Simulation summary

[PBEsol+DMFT] Cu2MoO4 in C2/c, no. 15: largest lasting moment of a d shell in the paramagnet = 0.036 μB, largest instantaneous moment of a d shell = 1.583 μB
[DFT-PBEsol] Mn2CoInN in P4/mmm, +1% biaxial strain in the (001) plane: volume = 11 Å³/atom